Simulation summary

- otherwise H-covered Ge(001)-2×1, reaction BCl2* + H* → BCl* + HCl(g) (elimination from an adsorbed fragment; the group's Cl leaves with the other site's H, and its B atom bonds to that site) at neighbouring atoms of two dimers in one row (Ge-BCl2 and Ge-H), 2.56 nm² cell: r2SCAN+rVV10 d(Cl–H) at the TS (bond formed) 1.62 Å, d(B–Ge) at the TS (bond formed) 2.34 Å, TS bond length of the B–Cl bond that is cleaved 2.46 Å, TS bond length of the Ge–H bond that is cleaved 2.09 Å, lower bound on the TS imaginary frequency 696 cm-1
- bixbyite In2O3 [Ia-3], Tc on In's site, on the In site with 6 O neighbours at a mean 2.19 Å, net spin 2 μB at charge +2 and 3 μB at charge +1, in a metastable form at charge +1: DD-r2SCAN (remark: such barriers missed their lab check, and real ones can be far lower) Marcus-theory energy barrier to electron capture, initial charge +2 0.04 eV
- arsenic vacancy near the HfO₂/GaAs(110) interface, 0.9 Å into the GaAs from interface 1, the upper (110) face of GaAs against HfO2, at a site bonded to 3 Ga + 1 Hf: HSE (remark: one site in one model; the defect moves or rebonds away from this site) net spin polarization N↑ − N↓ in charge state -3 0.00 μB, shortest Ga···Ga separation across the vacancy, charge state -3 2.52 Å
- the reaction Al(N(CH3)2)3* + CuI* → Al(N(CH3)2)3I* + Cu* on Al/Cu-terminated θ-CuAl2(101): r2SCAN+rVV10//rev-vdW-DF2 (remark: the same calculation in rev-vdW-DF2 missed its lab check; the path may rise further; only an estimate, as no saddle converged) E_TS − E_IS, with the reactants adsorbed separately as the initial state 1.43 eV
- wurtzite GaN [P6₃mc], Mn_{Ga}–F_{N} pair, charge -1, spin 5/2, about C1 symmetry, nucleus: Ga with 4 N at 1.91 to 1.97 Å, 3.15 Å from the atom with the most spin: r2SCAN on HSE06 geometries e²qQ/h for ⁶⁹Ga -10.0 MHz, spin-up minus spin-down electron count in the atom's Voronoi cell 0.012 electrons
- Au(C₃H₃N₂)₂⁻ (aq), linear, singlet, ligand bound by 2 ring N; ligand, in any protonation state: imidazole: ωB97M-V/SMD//B3LYP-D4 with no outer waters ε_HOMO -8.311 eV, E(LUMO) (may correspond to a diffuse state) 1.298 eV, solvation free energy (continuum model) -194.4 kJ/mol, electric dipole moment μ (centre-of-mass origin) 2.34 D
- a-In–Ga–Zn–O with cation ratio In:Ga:Zn = 2:3:1, O atom (bonded to 3 In and 1 Zn; 3.34 Å from the defect) at an O vacancy with one H 2.6 Å away (charge -1; as H on metal; the missing O was bonded to 3 In; the metals nearest to the vacant site are In at 1.5 Å, In at 2.0 Å, In at 2.3 Å, Ga at 3.1 Å and Zn at 3.2 Å): LAK on r2SCAN geometries (remark: such values missed their lab check; a learned potential made the glass; metals trap two of the electrons, and in HSE06 such forms are almost never as stable as charge +1) ¹⁷O QCC (C_Q) -2.14 MHz
- hydroxylated α-Al2O3(0001), with 15.3 bridging OH per nm², reaction O-H* + GeCl4 → O-GeCl3* + HCl (first ligand exchange), 1.37 nm² cell: transition-state theory on rev-vdW-DF2//r2SCAN+rVV10 (remark: r2SCAN+rVV10 missed its lab check on barriers) base-10 logarithm of the forward reaction rate constant (s⁻¹) from the adsorbed complex at 300 °C 7.6, base-10 logarithm of the forward reaction rate constant (s⁻¹) from the adsorbed complex at 400 °C 8.3
- metal-ferroelectric-metal stack of (001)-oriented Pca2_1 ZrO₂ and Ni-terminated NiSi₂(001) at zero bias, 8 cation planes thick, fluorite-type NiSi2 strained to fit the film, abrupt single-domain model, polarization counted from cubic fluorite: PBEsol with a finer k-mesh on r2SCAN+rVV10 geometries (remark: the same calculation in HSE06 missed its lab check; the electrode is strained by up to 5.8%) Φ_n (P pointing toward the interface) 2.42 eV, p-type SBH (polarization into the interface) 1.40 eV
- a-In-Ga-O (cation ratio In:Ga = 1:2), O atom (bonded to 3 Ga; 2.90 Å from the defect) at an O vacancy holding one H (charge -1; as H on metal; the missing O was bonded to 1 In and 2 Ga; nearest metals Ga at 1.8 Å, In at 2.1 Å, Ga at 2.4 Å, In at 3.0 Å and Ga at 3.6 Å): r²SCAN (remark: such values missed their lab check; a learned potential made the glass; it may ionize in a larger cell; metals trap two of the electrons, and in HSE06 such forms are almost never as stable as charge +1) ¹⁷O QCC (C_Q) 5.12 MHz, EFG asymmetry parameter η 0.65
- Si–N bond cleavage in SiF₃-NHCH₃ (a cluster model of SiCN) by HF₂⁻ in aqueous solution, 3 further explicit waters, etchant at 1 mol/L, associative path: ωB97M-V/C-PCM//B3LYP-D4 (remark: this method missed its lab check; no saddle was found, so a constrained structure stands in for it; in ωB97M-V/SMD it lies below a neighboring minimum, so is no barrier from that side) relative Gibbs energy of TS1 (Si-F formation, 25 °C, separated reactants taken as zero) 34.7 kJ/mol
- β-PbF₂ (111) surface, ligand transfer F* + HCl → Cl* + HF, which hands Cl to a top Pb atom (originally bonded to 7 F), 1.35 nm² cell: RPBE//r2SCAN+rVV10 (remark: r2SCAN+rVV10 missed its lab check on barriers; a higher saddle may lie on the way; may include a rearrangement of the surface; no saddle was found; other bonds change too) activation barrier relative to the initial state 0.41 eV
- reactant complex of the gas-phase ligand exchange Nb((CH3)3CN)(N(CH3)2)3 + Al(CH3)2Cl → Nb((CH3)3CN)(N(CH3)2)2Cl + Al(N(CH3)2)(CH3)2, singlet: ωB97X-D3(BJ) aluminum–nitrogen distance for the bond that the reaction forms 1.94 Å, Mayer bond order of the Al–N bond formed in the reaction 0.57
- fluorinated monoclinic HfO₂(001) with 7.6 × 10¹⁴ bridging F atoms/cm², reacted hexafluorobutadiene (split into C4F5 (on Hf and O) and F (on Hf)), coverage 0.95 per nm²: r2SCAN on r2SCAN+rVV10 geometries (remark: one of several forms of this termination; the surface is metastable, as it has a lower form; other products may be lower) adsorbate-induced vacuum level shift relative to the adsorbate-free surface -0.18 eV
- Na segregant at the coincidence interface between Cu(111) and β-Si₃N₄(0001), one solute atom per 0.50 nm², matched at 9:1 surface cells, rotated by 0°, Si3N4 strained by -0.3% and -0.3%: r²SCAN (remark: this method missed its lab check; an idealized interface, with no sites tried inside the Si3N4; may not be fully relaxed; the conductor would break within itself first; the fracture surfaces are metastable) Rice-Wang change in work of separation per solute atom, solute on the Cu fracture surface (negative if embrittling) -1.59 eV, Δ(2γ_int), solute on the Cu fracture surface -0.51 J/m²
- Cu [Fm-3m], random distribution of Cl on the Cu sublattice, 12.0 per 100 lattice sites: LDA on PBEsol geometries (remark: the lattice partly rebuilt itself on relaxing; a cell changed shape, which a film might not allow) N(E_F) 0.26 states/(eV atom)
- a 6-layer stack of BN in Ab Ca Ab Bc Ab Bc stacking, sites lettered from the bottom, anions in capitals: r2SCAN+rVV10 (remark: not checked against measurements) avg. ESP at layer 5 atoms minus avg. ESP at layer 4 atoms (bottom-up numbering) -118.9 mV, upward e⁻ transfer (layer 4 → layer 5) 3.29 ×10¹² cm⁻², avg. ESP at layer 6 atoms minus avg. ESP at layer 5 atoms (bottom-up numbering) 90.4 mV, upward e⁻ transfer (layer 5 → layer 6) -3.00 ×10¹² cm⁻²
- rutile TiO2 with 2 In for Ti and 1 Mo for Ti in 16 formula units, lowest arrangement found, stress-free, space group P1, the ideal rutile cell's axes a ≤ b: GGA-PBEsol (remark: the same calculation in PBEsol on the r2SCAN+rVV10 structure missed its lab check; the rutile cell can't hold a distortion that may lower it) optical dielectric constant along the a axis 6.66, electronic dielectric constant ε_∞ along b 6.63, optical permittivity ε_∞ along c 7.74
- gaseous hexafluoroethane (C2F6), C atom (bonded to 3 F and C; one of 2 alike), isolated molecule: CCSD(T) with a fixed core hole on r2SCAN+rVV10 geometries C 1s CLS relative to C coordinated to 4 H in an isolated CH₄ molecule 8.99 eV
- β-Si₃N₄(10-10) surface with 4.5 NH₂ groups and 4.5 NH groups per nm², etch step (*N)2SiF2 + HF(g) + H2O(g) → (*N)SiF3 + *NH + H2O(g) (HF breaking the Si-N back bond, with H2O as the proton's relay; once the site has reacted with 1 HF), 1.32 nm² cell: RPBE//r2SCAN+rVV10 (remark: r2SCAN+rVV10 missed its lab check on barriers; a lower path may exist) activation barrier relative to the adsorbed reactants 2.14 eV, transition-state energy relative to the separated reactants 1.48 eV, backward activation energy E_a,b (adsorbed products as reference) 2.42 eV
- reaction Ru(chd)(CO)3* → Ru(CO)3* + chd* on Al-terminated RuAl(100) precovered with 4.3 C2H5 per nm², 1.61 nm² cell, chd: 1,3-cyclohexadiene: rev-vdW-DF2 (remark: this method missed its lab check on clean surfaces' barriers) activation energy from the adsorbed reactant 0.85 eV
- a-In–Ga–Zn–O with cation ratio In:Ga:Zn = 2:1:2, In atom (neighbours O at 1.99, 2.02, 2.15 and 2.18 Å; nearest metal Zn at 3.09 Å; 1.69 Å from the defect) at an O vacancy (charge +2; the missing O was bonded to 2 In and 1 Zn; nearest metals In at 1.7 Å, In at 2.4 Å, Zn at 2.8 Å, Ga at 3.1 Å and Zn at 3.5 Å): LAK ΔSCF on r2SCAN geometries (remark: not checked against measurements; a learned potential made the glass; without the cell's charged background, about 0.2 eV higher per unit of positive charge) ΔE_B(In 3d) with respect to the pristine-film In average 0.43 eV
- gas-phase protolysis Si(CH3)3(N(CH3)2) + CH3CH2OH → Si(CH3)2(N(CH3)2)(OCH2CH3) + CH4: PBE0-D3(BJ)//ωB97X-D3(BJ) H(products) − H(reactants) at 298 K -113.9 kJ/mol
- elementary step Al(CH₃CH(CH₂)CH₃)2* + NiCl₂* → Al(CH₃CH(CH₂)CH₃)2Cl* + NiCl* over Ni₂Al₃(10-11) with Al termination: harmonic transition-state theory on rev-vdW-DF2 (remark: this method missed its lab check on barriers; a lower path, on which other bonds change too, may exist) log10 of the forward rate constant in s⁻¹ at 200 °C, per site at unit coverages 2.7, log10 of the forward rate constant in s⁻¹ at 300 °C, per site at unit coverages 4.5, log10 of the forward rate constant in s⁻¹ at 400 °C, per site at unit coverages 5.8, log10 of the backward rate constant in site⁻¹ s⁻¹ at 300 °C and unit coverages 4.0